First-principles data

Compound	Symmetry	Functional	Result
AgBHg2Se4	No. 82	MACE-MPA-0 (machine-learned potential)	formation energy per atom -0.13 eV/atom
GaPS2SeTe	No. 1	HSE06	computed energy gap 2.10 eV